DFT results

Within r2SCAN+rVV10, a substrate-free alpha-Al2O3 film (R-3c corundum) with (11-20) orientation and 6 layers of cations (2 adsorbed H2O per face per 36 Å² surface unit cell, indices based on a 4.8 × 4.8 × 13.0 Å unit cell) (remark: not checked against measurements) is found to have a spacing between cation layers 1 and 2 (counted from the surface, mean of both faces) of 2.391 Å, a spacing between cation layers 2 and 3 (counted from the surface, mean of both faces) of 2.374 Å and a spacing between cation layers 3 and 4 (counted from the surface, mean of both faces) of 2.375 Å.
a free-standing HfO2 slab (parent phase: antipolar orthorhombic Pbca, orientation: (001), cation layers: 8) (clean slab, indexed to a 10.0 × 5.2 × 5.0 Å bulk cell) was studied in r2SCAN+rVV10 (remark: not checked against measurements), where its spacing between cation layers 1 and 2 (counted from the surface, mean of both faces) equals 2.273 Å, its spacing between cation layers 2 and 3 (counted from the surface, mean of both faces) equals 2.568 Å, its spacing between cation layers 3 and 4 (counted from the surface, mean of both faces) equals 2.518 Å and its spacing between cation layers 4 and 5 (counted from the surface, mean of both faces) equals 2.523 Å.